amorphous Al2O3 bearing 7.2 OH groups per square nanometer, surface O atom (bonded to H and Al, and to Ti of the adsorbate; 0.3 Å below the adsorbate-free surface's top heavy atom) beside intact adsorbed TiCl4, at a coverage of 0.90/nm² / PBEsol ΔSCF on r2SCAN+rVV10 geometries (remark: its lab check passed, but had no case like this; one small patch, and a learned potential made the glass; the surface is metastable, as it has a lower form) / core-level O 1s binding energy (from the vacuum level of the adsorbate-free surface, calibrated to one measured line) 537.24 eV / core-level O 1s binding-energy shift (relative to the substrate's own line) 1.20 eV
the intermediate in the aqueous cleavage of the Si-O bond of Si(NH2)(OH)2-OSiH3 (a cluster model of silicon oxynitride) by water, 3 further explicit waters, in pure water, associative path; at this point: adduct / ωB97M-V/SMD//B3LYP-D4 / Si-O Wiberg bond order (bond to the leaving group) 0.59 / intrinsic atomic orbital charge on the central Si 1.85 e / intrinsic atomic orbital charge on the leaving O -1.04 e